regular In-O bond near the a-HfO$_2$/a-In$_3$GaZn$_2$O$_8$ interface, 2.3 Å into the amorphous In3GaZn2O8 from interface 1, total charge 0, reaction: among the atoms of In-O + HF, a step that breaks O-H and forms O-H by r²SCAN+rVV10 (remark: one path at one site in one model; a more direct path may be much lower; not checked against measurements) → saddle-point energy relative to the neutral site and HF at infinite separation 0.86 eV
regular Hf-O bond near the a-HfO$_2$/a-In$_2$O$_3$ interface, 2.0 Å into the amorphous HfO2 from interface 1, total charge 0, reaction: among the atoms of Hf-O + HF, a step that breaks O-H and forms O-H by HISS (remark: one path at one site in one model; a more direct path may be much lower; an end point may not be fully relaxed; more than one step, with one saddle converged; not checked against measurements) → saddle-point energy relative to the neutral site and HF at infinite separation -0.25 eV
regular In-O bond near the a-SiO$_2$/a-InGaZnO$_4$ interface, 1.8 Å into the amorphous InGaZnO4 from interface 1, total charge 0, reaction: among the atoms of In-O + HF, a step that breaks In-O, In-O, Zn-O, Zn-F, Zn-O and O-H and forms In-O, In-F, Zn-O, Zn-O and O-H by r2SCAN (remark: one path at one site in one model; a more direct path may be much lower; may include a change elsewhere in the stack; not checked against measurements) → saddle-point energy relative to the neutral site and HF at infinite separation 0.74 eV
a regular In-O bond near the interface of amorphous Al2O3 on amorphous InGaZn4O7, 2.0 Å into the amorphous InGaZn4O7 from interface 2, total charge 0, reaction: among the atoms of In-O + HF, a step that breaks In-O, Zn-F, Zn-O, Zn-O, O-H and Al-O and forms In-F, Zn-O, Zn-O, Zn-F, O-Al, Al-O and O-H by RPBE (remark: one path at one site in one model; a more direct path may be much lower; not checked against measurements) → saddle-point energy relative to the neutral site and HF at infinite separation 1.18 eV
a regular Hf-O bond near the interface of amorphous HfO2 on amorphous InGa3Zn2O8, 1.6 Å into the amorphous HfO2 from interface 2, total charge 0, reaction: Hf-O + HF → Hf-F + H-O by HSE06 (remark: one path at one site in one model; a doubtful saddle; no saddle lies above both ends; more than one step, with one saddle converged; not checked against measurements) → saddle-point energy relative to the neutral site and HF at infinite separation 0.93 eV